| compound | case | method | remark | barrier to migrate 10 Å from its lowest site [eV] |
|---|---|---|---|---|
| an extra Ag atom in organosilicate glass (SiCOH) with one methyl group to each Si | charge +1, mean over cells | r²SCAN | not checked against measurements; the glass is a bond-switching model; a lower path may be missing | 0.71 |